Simulation summary

HSE06 hybrid DFT predicts that the (100) surface of Pt7Sn3 (C2/m) (22.8 Å film) has a computed band gap of 0.0 eV.

HISS+SOC predicts that the (100) surface of Ag2Sn (I4/mmm) (9.1 Å film) (remark: doubtful: it includes the strain energy of another functional's geometry) has a surface energy of 0.6 J/m2.

r2SCAN meta-GGA gives a neutral selenium interstitial in ordered Zr0.5Ti0.5SiSe (P4mm, no. 99) (48-atom supercell, referenced to the pure elements) (remark: doubtful) a formation energy of 5.2 eV.

r2SCAN+rVV10 gives a sheet of ordered WSe0.5Te1.5 (Cm, no. 8) (2-layer stack) a cleavage energy of 0.4 J/m2.